ordered CdSe$_{0.25}$Te$_{0.75}$ [P$\bar{4}$m2]; r²SCAN (remark: without LO-TO splitting); highest zone-center phonon 170 cm-1
monoclinic wolframite scandium orthoniobate; r²SCAN; static dielectric constant 25.1